Compound	Space group	Method	Formation energy [eV atom⁻¹]
triclinic Na5Co7F24	#2	r2SCAN+U	-2.43